First-principles data

| Crystal | Symmetry | Case | Theory | Remark | Formation energy E_f [eV] |
|---|---|---|---|---|---|
| 4H-SiC | - | neutral antisite C on the Si sublattice (C_Si) (site 2 of 2), 32-atom cell, C-rich | LAK | doubtful: it includes the strain energy of another functional's geometry | 3.6 |
| ordered Mg₀.₅Zn₀.₅O | P4̄m2, No. 115 | neutral Mg vacancy (V_Mg), 64-atom cell, from the pure elements | DFT (PBE) | - | 8.1 |
| B20 CoGe | P213 | neutral Co vacancy, 32-atom cell, Co-rich | DFT (PBEsol) | - | 0.7 |
| NaH | Fm-3m | neutral Li interstitial, 32-atom cell, H-rich | DFT (PBEsol) | doubtful | 2.0 |
| Hf3SnSe2S6 | - | neutral Se vacancy in a sheet, 36-atom cell, from the pure elements | DFT (PBEsol) | - | 1.2 |
| SnGe₂N₄ | Imma, No. 74 | neutral Ge vacancy (V_Ge) (6-fold site), 28-atom cell, from the pure elements | MACE-MPA-0 (machine-learned potential) | - | 5.0 |
| Ge₇C | P3m1, No. 156 | neutral Ge vacancy (V_Ge) (site 3 of 7), 32-atom cell, C-rich | DFT (PBEsol) | doubtful | 1.8 |
| GaAlN2 | R-3m | neutral Ga-on-Al antisite, 32-atom cell, from the pure elements | PBEsol+D3 | doubtful: it includes the strain energy of another functional's geometry | 2.4 |
| gallium aluminum arsenide (Ga₅AlAs₆) | P3m1, No. 156 | neutral Ga vacancy (V_Ga) (site 1 of 5), 48-atom cell, from the pure elements | PET-OMat-S+D3(BJ) (machine-learned potential) | - | 2.9 |
| Na₃Li₃Cl₄I₂ | P2/m, No. 10 | neutral Cl vacancy (V_Cl) (site 1 of 2), 24-atom cell, from the pure elements | PET-OMat-S+D3(BJ) (machine-learned potential) | - | 4.9 |
| ordered W₀.₇₅Mo₀.₂₅SeTe | P3m1, No. 156 | neutral antisite W on the Te sublattice (W_Te) (site 2 of 4), 36-atom cell, from the pure elements | rev-vdW-DF2 | - | 4.1 |
| elpasolite Cs₂KScCl₆ | - | neutral antisite K on the Cs sublattice (K_Cs), 30-atom cell, from the pure elements | DFT (PBE) | - | 0.5 |
| titanium niobium oxide (TiNbO₄) | Cmmm, No. 65 | neutral Nb vacancy (V_Nb), 24-atom cell, from the pure elements | LAK | doubtful: it includes the strain energy of another functional's geometry | 4.2 |
| iron cobalt nickel boride (FeCo₂NiB₄) | Amm2, No. 38 | neutral B vacancy (V_B) (next to 2 B, 4 Co and 3 Ni), 24-atom cell, from the pure elements | DFT (PBEsol) | - | 1.1 |
| Cs₄PCl | Pmc2₁, No. 26 | neutral Cl vacancy (V_Cl), 24-atom cell, from the pure elements | PET-OMat-S (machine-learned potential) | - | 4.4 |
| tin platinum sulfide (Sn₂PtS₆) | P3̄m1, No. 164 | neutral antisite S on the Sn sublattice (S_Sn), 36-atom cell, from the pure elements | PBE+D3(BJ) | - | 2.7 |